crystal  system  method  remark  Hf 4f7/2 relative binding energy (substrate line set to zero) [eV]
hydroxylated (-111) surface of monoclinic HfO2 with 2.3 terminal and 2.3 bridging OH groups per nm²  surface Hf atom (bonded to 6 O, and to N of the adsorbate; 1.5 Å below the adsorbate-free surface's top heavy atom; one of 2 alike) beside the adsorbed product of the step O-H* + W(NtBu)2(NMe2)2 → O-W(NtBu)2(NMe2)* + HNMe2, adsorbed at an areal density of 0.76/nm²  PBEsol ΔSCF on r²SCAN+rVV10 geometries  its lab check passed, but had no case like this; the product may have lower forms; less sure for a transition metal in a compound  0.00